Calculated properties

According to hybrid DFT (HSE06), HfY2GeTe6 (C2/m) has a computed E_g of 1.22 eV.

At the hybrid DFT (HSE06) level, delafossite InCuO2 shows a computed E_g of 1.72 eV.

At the r2SCAN+U with independent particles and r2SCAN+U's gap, where absorption reaches 1 per μm level, MoFeO3 (R3c) (remark: by direct transitions alone, 0.03 eV above the indirect gap) shows a photon energy at which the absorption coefficient reaches 1 μm⁻¹ of 1.73 eV.

At the DFT (r2SCAN) level, InIr3Ca2 (R-3m) (remark: the magnetic order is undecided) shows a maximum local magnetic moment of 0.25 μB, a volume magnetization μ_0M of 0.07 T, an abs(P(E_F)) of 15 % and an E(lowest non-FM order) − E(FM) of 2 meV per magnetic atom.

At the DFT (r2SCAN) level, ZnAg2SiO4 (I-4) (remark: or more) shows a vertical energy gap from the conduction band edge to the next band up of 5.00 eV.

According to DFT (r2SCAN), Be2Ta4C5 (P-3m1) has a formation energy per atom of -0.55 eV atom⁻¹.

As measured, CuGe2P3 (phase not stated) has a thermal conductivity of 3.76 W/(m K) (300 K). At the r2SCAN+rVV10 level, CuGe2P3 (Cc) (temperature: 300) shows a lattice contribution to the c-axis thermal conductivity at 300 K from Boltzmann transport theory at the r2SCAN level of 39.26 W/mK and an increase in lattice thermal conductivity on isotopic purification at 300 K (dispersion-corrected r2SCAN) of 8.6 %.

According to DFT-PBEsol, the (114) surface of MgPdAs (I4/mmm) has a surface energy γ of 0.93 J m⁻².

According to r2SCAN+D4, ZrScTe6 (Pm) has a modulus of rigidity (G) of 16 GPa and a modulus of elasticity in tension of 39 GPa.

At the Boltzmann equation in r2SCAN level, Cd3HgGeTe6 (C2) shows a wave-like tunneling fraction of the lattice thermal conductivity at 300 K from the Boltzmann transport equation with r2SCAN of 6.63 %, a κ_L,max/κ_L,min at 300 K (r2SCAN, BTE) of 1.48, a lattice contribution to the thermal conductivity along the least conducting axis at 300 K, calculated by solving the BTE with the r²SCAN functional of 0.82 W/mK, a mean relative spectral width of the phonon modes at 300 K from Boltzmann transport theory at the r²SCAN level of 2.62 % and a Tr(κ_L)/3 (r2SCAN, T = 300 K) of 1.07 W/mK.

According to DFT (r2SCAN), Sn2Nb4TaZr (P-4m2) has a cell volume per atom of 19.2 Å³ per atom.

According to r2SCAN+U, ScMnAsO6 (P312) has a formation energy per atom of -2.32 eV atom⁻¹.

According to DFT (r2SCAN), the (31-1) surface of Ti5N2 (C2/c) has an E_vac − E_F of 3.05 eV.

According to rev-vdW-DF2, Sn3I4Cl2 (Pnma) has a crystallographic density D_x of 5.00 g/cc and a decomposition energy ΔE_d (compound minus competing phases) of 24 meV atom⁻¹.

At the r2SCAN+rVV10 level, CdZnC2N4 (P-4m2) shows a magnetic moment of 0.00 μB/atom.

According to DFT (r2SCAN), Hg5Pd3Na (P6/mmm) has a bulk modulus of 61 GPa.